Computed values

## AlN, substitutional Mo on the Al site (Mo_Al), charge -1, spin 2, about C1 symmetry, nucleus: Al with 4 N at 1.82 to 1.91 Å, 3.11 Å from the atom with the most spin
HSE06 results
remark: the isotropic part lacks core polarization
principal ²⁷Al hyperfine coupling of smallest magnitude: 4.87 MHz
principal ²⁷Al hyperfine coupling of second-largest magnitude: 6.19 MHz
largest-magnitude principal value of the ²⁷Al hyperfine tensor: 7.01 MHz

## alpha-Al2O3 (R-3c), F on O's site next to Zr on Al's site, charge +1, spin 1/2, about C1 symmetry, nucleus: Al with 6 O at 1.84 to 2.00 Å, 3.56 Å from the atom with the most spin
HSE06 results
remark: the isotropic part lacks core polarization
principal ²⁷Al hyperfine coupling of smallest magnitude: 17.6 MHz
principal ²⁷Al hyperfine coupling of second-largest magnitude: 17.8 MHz
largest-magnitude principal value of the ²⁷Al hyperfine tensor: 21.2 MHz